Computed values

* (010)-oriented Rh2CoCu2Al5 surface (Amm2, #38), 4.2 Å thick: r²SCAN net spin moment 0.11 μB per atom
* ordered Fe2Se1.5S1.5 (R32, #155): PBEsol+SOC net spin moment 0.16 μB per atom
* (110)-oriented Ti5Co4Al surface (P4/mmm, #123), 4.1 Å thick: r²SCAN (remark: doubtful) net spin moment 0.07 μB per atom
* Ti5Co3Al2 (P4/mmm), (110) surface, 6.1 Å film: r²SCAN (remark: doubtful) net spin moment 0.17 μB per atom
* (001)-oriented alpha-gadolinium(III) sulfide surface, 22.6 Å thick: r²SCAN net spin moment 2.80 μB per atom
* Cu2MoBr6 (R-3, #148), 2D sheet, 1-layer: TM net spin moment 0.22 μB per atom
* LiCrBr4 (P2/m, #10), 2D sheet, 3-layer-thick film: r2SCAN+rVV10 net spin moment 0.50 μB per atom
* UPt3 (P63/mmc), (10-10) surface, 9.8 Å film: r²SCAN (remark: doubtful: the cell isn't fully relaxed) net spin moment 0.46 μB per atom
* TaCo2Al (Fm-3m, #225): HISS net spin moment 0.51 μB per atom; vs measured: saturation moment per atom 0.375 μB (L2_1)
* V2MnPd8, (100) film, about 13 Å thick (on the ordered crystal's own axes), with Ni for the outermost Pd: r²SCAN (remark: doubtful) net spin moment 0.77 μB per atom
* gamma-MnO2 (C2/m): HISS (remark: not the ground state) net spin moment 1.00 μB per atom
* (100)-oriented Pt2NiZn surface (I4/mmm, #139), 7.8 Å thick: HSE net spin moment 0.41 μB per atom
* Cr2O3 (chromium sesquioxide) (Immm, #71), (010) surface, 7.7 Å thick: TPSS (remark: not the ground state) net spin moment 1.20 μB per atom
* (11-20)-oriented CoNiCu4 surface (P3m1, #156), 7.5 Å thick: r²SCAN net spin moment 0.42 μB per atom
* PdNiCu2 (R-3m), (11-20) surface, 3.9 Å film: HSEsol net spin moment 0.22 μB per atom
* W3Fe4Ga (Pmmm, #47): GGA-PBEsol (remark: doubtful) net spin moment 0.49 μB per atom
* (100)-oriented Fe2PtNi surface (I-4m2, #119), 7.3 Å thick: r²SCAN net spin moment 1.84 μB per atom
* KHoS2 (R-3m, #166): HSE (remark: not the ground state) net spin moment 1.00 μB per atom
* (110)-oriented ordered Hf0.75Zr0.25Fe surface (P4/mmm, #123), 6.6 Å thick: r²SCAN net spin moment 0.58 μB per atom
* (11-20)-oriented NiAg2Cu4 surface (R3m, #160), 4.0 Å thick: r²SCAN net spin moment 0.10 μB per atom
* CrMnFeNi5 (Immm, #71): DFT-LDA (remark: doubtful) net spin moment 0.65 μB per atom
* Hf4Ru3Ir, (100) film, about 11 Å thick ({110} on the underlying cubic axes), with Fe for the outermost Ru: r²SCAN net spin moment 0.20 μB per atom
* (100)-oriented BaVAs2O8 surface (C2/m, #12), 8.2 Å thick: HSE12s net spin moment 0.08 μB per atom
* Rb2NaMnF6, (100)-oriented film, about 12 Å thick, with bromine in place of the outermost fluorine: AM05 net spin moment 0.42 μB per atom
* (100)-oriented HfZrCoSi2 surface (I-4m2, #119), 5.7 Å thick: GGA-PBEsol net spin moment 0.00 μB per atom
* ordered Fe2Co3Al0.5Ga0.5 (C2/m, #12): GGA-PBEsol net spin moment 1.58 μB per atom
* BaCuMnSe3 (Cmcm), (110) surface, 11.4 Å film: optB88-vdW net spin moment 0.67 μB per atom
* Sn2NiF6 (P-3, #147), 2D sheet, 2-layer-thick film: TASK net spin moment 0.22 μB per atom
* VCo3Ni4 (I4/mmm), (100) surface, 8.6 Å film: BEEF-vdW (remark: doubtful) net spin moment 0.65 μB per atom
* (010)-oriented LaNiO3 surface (C2/c, #15), 10.9 Å thick: HSE net spin moment 0.20 μB per atom
* (10-10)-oriented Sc2Co3Si surface (P63/mmc, #194), 8.6 Å thick: r²SCAN net spin moment 0.44 μB per atom
* (110)-oriented CrGeO4 surface (I41md, #109), 4.4 Å thick: GGA-PBEsol net spin moment 0.33 μB per atom